Calculated properties

Crystal  Space group  Functional  Remark  Result
potassium barium telluride (KBa$_{2}$Te$_{2}$)  No. 129  r²SCAN  the magnetic order is undecided  largest atomic moment 0.01 μB; magnetisation 0.01 T; size of the spin polarisation at Fermi level 34 %; lead of parallel spins over the best other order 4 meV per magnetic atom
MgNiPt2O6  Cmmm  r2SCAN+U  -  density 8.93 g/cm³
zinc manganese oxide (Zn$_{2}$MnO$_{3}$)  No. 36  r²SCAN  -  magnetic moment 0.0 μB per atom
strontium yttrium bismuth oxide (Sr$_{2}$YBiO$_{6}$)  No. 14  PBE  -  magnetic moment 0.0 μB per atom
cesium sodium hafnium telluride (CsNaHfTe$_{3}$)  No. 15  r2SCAN+rVV10  -  calculated band gap 1.3 eV
rubidium zinc cobalt selenide (Rb$_{2}$ZnCo$_{2}$Se$_{4}$)  No. 134  r²SCAN  -  magnetic moment 0.0 μB per atom
ordered Sr$_{0.5}$Ca$_{0.5}$I$_{2}$  No. 10  r2SCAN+rVV10  -  density 4.12 g/cm³; energy above competing phases 12 meV/atom; cohesive energy 3.55 eV/atom
Rb2PtI2Cl4  I4/mmm  r2SCAN+rVV10  -  density 4.58 g/cm³; energy above competing phases 20 meV/atom; cohesive energy 3.09 eV/atom
As$_{2}$O$_{6}$Pb  No. 162  r²SCAN  -  bulk modulus 130 GPa
sodium calcium arsenide (NaCaAs)  No. 129  PBE  -  volume 31 Å³ per atom
LaNiSiH  I41md  PBE  -  magnetic moment 0.0 μB per atom
MgCrO4  Cmcm  PBEsol  -  rise of pressure for each kelvin at fixed volume and 300 K by PBEsol 1.99 MPa/K